formula; space group; system; functional; N(E) within ~0.4 eV of EF [states/eV per atom]
V₄AlC₃ MAX phase; -; substitutional B impurity at the C site (site 2 of 2), with 16.7% boron; DFT-LDA; 0.377
Zn₂C; Pnnm; -; r2SCAN meta-GGA; 0.090